Mo$_{4}$Rh$_{3}$Ni$_{3}$ intermetallic in No. 156 was studied in DFT-PBEsol, where its near-Fermi-level density of states (DOS, window half-width ≈ 0.2 eV) equals 1.377 states/eV per atom, its spin polarization near E$_{F}$ equals -4.03 % and its largest local spin magnetic moment μ$_{spin}$ equals 0.224 Bohr magnetons.